Simulation summary

formula, space group, system, functional, remark, result
Cd4 Mn1 S4 Se1, "I-4, no. 82", -, PBEsol+DMFT, -, calculated E_gap 1.71 eV
HgZnS2, Cm, -, GAM, doubtful: it includes the strain energy of another functional's geometry, formation energy from the elements -0.29 eV atom⁻¹
Co1 Ir2 Ru1, "Cm, no. 8", -, PET-OMat-S (machine-learned potential), without LO-TO splitting, highest phonon wavenumber at q = 0 (without LO–TO splitting) 239 cm⁻¹
Y3RuGa3Ge2, P31m, -, PBEsol, -, average DOS within approximately ±0.4 eV of the Fermi level 0.369 states/eV per atom
Cu2 S4 V1, "P-42m, no. 111", "freestanding sheet, 1 ML", HSE06+D3(BJ), -, calculated E_gap 0.00 eV
Sc4As3S, Cmmm, -, r²SCAN, -, unit-cell edge length a 7.659 angstrom; b lattice parameter 10.82 angstrom; unit cell dimension c 3.828 angstrom
As2 Ge1, -, "neutral As-site vacancy (site 4 of 4) in a sheet, 48-atom simulation cell", HSE06, -, electron affinity χ 4.70 eV
Au1 Ca1 Se1 Te2 Y1, "Cmcm, no. 63", "Co-on-Au substitution, 1/6 substitution", HSE06, doubtful: it includes the strain energy of another functional's geometry, substitution energy E_sub -0.36 eV